Computed values

Within SevenNet-l3i5 (machine-learned potential), Zr3Co3Zn2Hg [Amm2, No. 38] ((001) plane strained biaxially by -1.5%) is found to have a strain energy per atom of 2.244 meV atom⁻¹ and a half-trace of the in-plane stress tensor (compression negative) of -1.576 GPa.
Sn2Ge5Te7 [R-3m, No. 166] (uniaxial [0001] strain of -1%) was studied in r2SCAN, where its strain energy per atom equals 0.625 meV atom⁻¹ and its uniaxial tensile stress (negative in compression) equals -0.622 GPa.
Within PET-MAD-S 1.6 (machine-learned potential), scheelite-type barium molybdate [I41/a, No. 88] (uniaxial [100] strain of -1.5%) is found to have a strain energy per atom of 0.606 meV atom⁻¹ and a uniaxial tensile stress (negative in compression) of -0.754 GPa.
Within PBEsol, Ba2HgSbBi [Cmc21, No. 36] ((001) plane strained biaxially by +0.75%) is found to have a strain energy per atom of 0.649 meV atom⁻¹ and a half-trace of the in-plane stress tensor (compression negative) of 0.394 GPa.
Within CHGNet 0.3.0+D3(BJ) (machine-learned potential), K2SnAs2 [Ibam] (+0.8% uniaxial strain along [010]) is found to have a strain energy per atom of 0.092 meV atom⁻¹ and a uniaxial tensile stress (negative in compression) of 0.099 GPa.
Within PET-MAD-S 1.6 (machine-learned potential), β-cristobalite silica [I-42d, No. 122] ((100) plane strained biaxially by +2.4%) is found to have a strain energy per atom of 5.484 meV atom⁻¹ and a half-trace of the in-plane stress tensor (compression negative) of 2.497 GPa.
CdHg2ZnTe4 [I-4] (+1.6% biaxial strain in the (001) plane, other dimensions held) was studied in Stillinger-Weber (force field), where its strain energy per atom equals 5.016 meV atom⁻¹ and its half-trace of the in-plane stress tensor (compression negative) equals 1.514 GPa.
Within PBEsol, ordered Cd0.375Zn0.625Se0.5Te0.5 [R3m, No. 160] (-2.25% axial strain along [0001] at fixed cross-section) is found to have a strain energy per atom of 4.520 meV atom⁻¹ and a uniaxial tensile stress (negative in compression) of -2.193 GPa.
Pb2CdS3 [I4/mmm] (+1.5% biaxial strain in the (110) plane) was studied in r2SCAN, where its strain energy per atom equals 3.951 meV atom⁻¹ and its half-trace of the in-plane stress tensor (compression negative) equals 1.577 GPa.
Within HSE12s, SrCu4Sn2 [I4/mcm, No. 140] ((001) in-plane biaxial strain of +2.4%, no out-of-plane cell relaxation) (remark: doubtful) is found to have a strain energy per atom of 10.29 meV atom⁻¹.
Within r2SCAN, Pt6AgAu [P4/mmm, No. 123] ((001) plane strained biaxially by +3%) (remark: doubtful) is found to have a strain energy per atom of 15.23 meV atom⁻¹.
Within MACE-MPA-0 (machine-learned potential), ordered Ta0.25Nb0.75CoP [Pm, No. 6] (shear strain of +6.75% between the [100] and [001] directions) is found to have a strain energy per atom of 23.64 meV atom⁻¹ and a shear stress σs of 8.609 GPa.